HISS run on Fe5Al4Si [#123] (remark: doubtful: the run may have ended in a false, metastable or unconverged electronic or spin state) finished: density of states N(E) averaged over approximately E_F ± 0.2 eV = 0.197 states/eV per atom, spin polarization P close to the Fermi level = 16.25 %, largest local magnetic moment (spin contribution) = 1.713 μB
HSEsol run on KRhSe2 [P-3m1], (11-20) surface, 9.6 Å film finished: E_vac − E_VBM = 4.11 eV
MS1 run on Sn2HgO2Cl2 [#12] finished: formation energy from the elements = -0.92 eV atom⁻¹
r2SCAN meta-GGA run on Sc3MgO [Pm-3m] finished: B_0 = 90 GPa
GGA-PBEsol run on Ti2BN(001) slab [#63], 9.0 Å film finished: work function = 3.45 eV
HSE06 hybrid DFT run on CaTiGe2O7 [#5], F_{O} center (site 2 of 4), 1 in 21 (remark: doubtful: the result may owe much to the strain of another method's geometry) finished: theoretical largest energy gap near the Fermi level = 3.627 eV, theoretical energy separation between the highest filled and lowest empty states = 0.625 eV
WC run on V8W [#139] finished: density of states N(E) averaged over approximately E_F ± 0.2 eV = 1.551 states/eV per atom
r2SCAN meta-GGA run on Ga6NP3As2 [#1] finished: a-axis lattice constant = 3.802 Å, cell length b = 6.593 Å, c-axis lattice parameter = 10.03 Å
HSEsol run on YbHgSn(11-20) slab [#186], 4.8 Å film (remark: doubtful: it includes the strain energy of another functional's geometry) finished: γ_surf = 0.97 J/m²
DFT-LDA run on ZrTa2 [Fd-3m], neutral Zr-on-Ta antisite, 24-atom cell, Zr-rich (remark: doubtful: it includes the strain energy of another functional's geometry) finished: formation enthalpy = 0.44 eV
HSE06 hybrid DFT run on Nb2WMo3(010) slab [#65], 20.2 Å film (remark: doubtful) finished: density of states N(E) averaged over approximately E_F ± 0.2 eV = 0.466 states/eV per atom
PET-OMat-S (machine-learned potential) run on BaHfAs2O8 [#147], Bi_{As} center, 1 in 6 finished: substitution energy = 3.40 eV
r2SCAN meta-GGA run on Co2ZnAl3(101) slab [#123], 10.9 Å film finished: density of states N(E) averaged over approximately E_F ± 0.2 eV = 0.321 states/eV per atom, spin polarization P close to the Fermi level = 25.79 %, largest local magnetic moment (spin contribution) = 1.351 μB
r2SCAN meta-GGA run on Zr6C2N(001) slab [#136], 10.0 Å film finished: γ_surf = 2.59 J/m²
GGA-PBEsol run on LaYCrN4 [#11] finished: lowest ω_opt(Γ) (< 0 if imaginary) = -66.52 cm-1
HSE06+D3(BJ) run on Ag2MnI4 [#111], Cu_{Mn} center, 1 in 4 (remark: doubtful) finished: theoretical largest energy gap near the Fermi level = 2.600 eV, total magnetic moment per cell = 14 μB
GGA-PBEsol run on MgCdSSe [#6], Br_{S} center (next to 3 Cd and 1 Mg), 1 in 8 finished: substitution energy = 0.98 eV
MS-PBEl run on Pt [#139], Lu_{Pt} center, 1 in 36 finished: density of states N(E) averaged over approximately E_F ± 0.4 eV = 1.369 states/eV per atom
DFT-LDA run on In3Al3P4Sb2 [#1], neutral Sb_{i} center, 48-atom cell (remark: doubtful) finished: total magnetic moment per cell = 0.000 μB, largest local magnetic moment (spin contribution) = 0.000 μB
DFT-LDA run on Pt3SSe2Te3 [#8], neutral Se_{Te} center (site 1 of 3), 27-atom cell finished: density of states N(E) averaged over approximately E_F ± 0.4 eV = 0.320 states/eV per atom
r2SCAN+D3(BJ) run on ZrSn3S7Se [#156], neutral S_{i} center, 36-atom cell, from the pure elements finished: formation enthalpy = 1.31 eV
DFT-LDA run on Mg2ZnHgSe2Te2 [#38] finished: electron effective mass m* = 0.09 m_0
r2SCAN meta-GGA run on La2Pt4Ga3Al [P-4m2], neutral Pt-on-Ga antisite (4-fold site), 30-atom cell finished: density of states N(E) averaged over approximately E_F ± 0.4 eV = 0.598 states/eV per atom
r2SCAN+rVV10 run on Mn3ZnF8 [#21], neutral V_{F} center (site 1 of 3), 36-atom cell (remark: not the ground state) finished: total magnetic moment per cell = 44 μB, largest local magnetic moment (spin contribution) = 4.442 μB